## YScInN3 in I4mm, No. 107, -2% biaxial strain in the (100) plane
GLLB-SC results
hole effective mass mh* harmonically averaged over directions: 0.516 m_0

## CSi9 in Imm2
PET-OMAD-S (machine-learned potential) results
Debye temperature ΘD from the average sound velocity: 621.3 K

## ordered Ge0.25Si0.75O2 in C2/m, No. 12, at 2 GPa
HSE06@PBE results
calculated electronic band gap: 6.02 eV

## PtPdSe4 in P21/c, No. 14, -2% uniaxial strain along [001]
rev-vdW-DF2 results
calculated direct gap Eg,dir: 0.549 eV

## ordered Si0.5Ge0.5 in P-6m2, No. 187, at 2 GPa
HSE06 results
calculated electronic band gap: 0.70 eV
measured: Si0.5Ge0.5 (alloy, amorphous): optical gap 1.43 eV (film, hydrogenated a-Si,Ge:H, about 50 at.% Ge, magnetron sputtered, Tauc plot)

## Ba2HfZrO6 in P4/mmm, No. 123, -0.8% biaxial strain in the (110) plane
PBEsol results
calculated electronic band gap: 3.26 eV

## SnCdO2 in P4mm
LDA results
hole effective mass mh* harmonically averaged over directions: 0.724 m_0

## CuAl2B6 in C2/m, No. 12, -3.6% biaxial strain in the (001) plane
PBEsol results
calculated electronic band gap: 0.00 eV